{"compound": "3C-CSi", "system": "interstitial molybdenum diffusion, singly positive, unpaired electrons: 1", "method": "DFT-HSE06", "remark": "this method missed its lab check", "activation energy for 3D migration [eV]": 2.05}
{"compound": "polar orthorhombic HfO2", "system": "diffusion of oxygen-site nitrogen via oxygen vacancies, singly positive", "method": "RPA+ on HSE06's orbitals", "remark": "this method missed its lab check", "activation energy for migration along [0 0 1] [eV]": 1.31}
{"compound": "InP", "system": "Ga migration by the vacancy mechanism, zinc-blende, on In's site, paired with a vacancy of In, charge -3", "method": "CCSD(T) embedded in RPA+", "remark": "The region's orbitals weren't clearly set apart from the rest in both structures, so the two regions may not be alike; this method missed its lab check", "activation energy for 3D migration [eV]": 2.24}
{"compound": "zinc-blende AsB", "system": "interstitial gold diffusion, singly positive", "method": "DFT-r2SCAN", "migration barrier for 3D diffusion [eV]": 0.68}
{"compound": "AlAs", "system": "interstitial gold diffusion, singly positive", "method": "RPA+ on HSE06's orbitals", "activation energy for 3D migration [eV]": 0.22}
{"compound": "zinc-blende SZn", "system": "interstitial molybdenum diffusion, triply positive, unpaired electrons: 3", "method": "DFT-r2SCAN", "migration barrier for 3D diffusion [eV]": 1.27}
{"compound": "ZnO", "space_group": "P63mc", "system": "S migration by the interstitial mechanism, wurtzite, charge +2", "method": "DFT-HSE06", "migration energy for two-dimensional diffusion in the (0 0 1) plane [eV]": 1.14}
{"compound": "Si", "system": "V migration by the interstitial mechanism, diamond-cubic, charge 0, unpaired electrons: 1", "method": "DFT-r2SCAN", "remark": "If the spin changes on the way, to 5 unpaired electrons, the barrier in r2SCAN could be as low as 1.18 eV; In HSE06 the form with 5 unpaired electrons is 0.09 eV lower, and its own barrier is 1.00 eV; If the spin changes on the way, to 3 unpaired electrons, the barrier in r2SCAN could be as low as 1.38 eV; If the spin changes on the way, to 3 unpaired electrons, the barrier in HSE06 could be as low as 1.12 eV", "activation energy for 3D migration [eV]": 1.61}
{"compound": "Ga2O3", "system": "Fe migration by the interstitial mechanism, β-phase, charge +2, unpaired electrons: 4", "method": "RPA+ on HSE06's orbitals", "remark": "In earlier runs, with structures that HSE06 relaxed itself, its barrier was 0.40 eV, so r2SCAN's may not suit this or the later methods; this method missed its lab check", "activation energy for migration along [0 1 0] [eV]": 0.10}
{"compound": "θ-Al2O3", "system": "diffusion of aluminum-site calcium via aluminum vacancies, net charge -4", "method": "DFT-HSE06", "remark": "r2SCAN's barrier changed by +0.33 eV from the smaller supercell to the larger, so it may not be converged in the cell's size", "migration barrier Em in the [0 1 0] direction [eV]": 3.05, "highest solute-jump saddle-point energy Esp [eV]": 2.29}
{"compound": "zinc-blende BN", "system": "interstitial palladium diffusion, net charge 0", "method": "DFT-r2SCAN", "remark": "this method missed its lab check", "activation energy for 3D migration [eV]": 2.34}
{"compound": "β-N4Si3", "system": "interstitial titanium diffusion, doubly positive, unpaired electrons: 2", "method": "CCSD(T) embedded in RPA+", "remark": "this method missed its lab check", "activation energy for migration along [0 0 1] [eV]": 0.69}